Computed values

Q: What does DFT-HSE06 give for Hf2ZrNbN4 (P-6m2)?
A: The volume is 11.3 Å³/atom.